DFT-PBE run on SnSi2C3 (space group Cm, No. 8) finished: shortest distance from Sn to its first shell of neighbours = 2.094 Å, longest distance from Sn to its first shell of neighbours = 2.169 Å
DFT-PBEsol run on Fe4CoNi3 (space group I4/mmm, No. 139), under uniaxial strain of +1.5% in the [001] direction finished: density of states within about 0.2 eV of the Fermi level = 0.892 states/eV per atom, spin polarisation near the Fermi level = -30.89 %, largest spin moment on one atom = 2.455 μB, energy relative to the unstrained cell = 1.130 meV/atom, uniaxial stress, positive in tension = 2.292 GPa
DFT-PBEsol run on silicon(IV) oxide (space group P1, No. 1), biaxial ε∥ = -1.2%, (001) plane finished: mean electron mass = 0.58 m_e; vs experiment: SiO2 (amorphous): electron mass = 0.5 m_e (film, tunnelling effective mass, thermally grown thin oxide, Fowler-Nordheim tunnelling)
DFT (LDA) run on YNbO4 (space group P-4m2) (remark: doubtful) finished: mean electron mass = 0.60 m_e